DFT results

rVV10 predicts that C18H10Cl2O2Se2 (P-1) (at 2 GPa) has a m_e* of 3.82 m_e. r²SCAN predicts that As1 O4 Y1 (P2_1/c) has a transverse wave speed c_T in a polycrystalline solid of 4.155 km/s and a Debye temperature derived from elastic moduli of 618.8 K. HSE gives Cs2Lu2Bi2S (I4/mmm) (remark: doubtful: it includes the strain energy of another functional's geometry) a heat of formation of -1.1 eV per atom. MACE-MPA-0 (machine-learned potential) gives Se3 Sn5 Te2 (R-3m) a min. optical phonon freq. at Γ (imag. as negative) of 24.05 1/cm. GGA-PBEsol gives O2 Sr1 (Pnma) (+1.6% isotropic strain within the (001) plane) a longest O bond length in the first coordination shell of 1.487 Å and a relative change in the (001) interplanar spacing of -2.414 %. HSE predicts that LaCoAuGa2 (P4/nmm) has a heat of formation of -0.4 eV per atom. r2SCAN+rVV10 gives O6 Pb2 Ti1 W1 (C2/m) a heat of formation of -2.2 eV per atom. r2SCAN+rVV10 gives CuPdSn2S6 (Cm) a max. atomic spin moment m_s of 0.359 μB.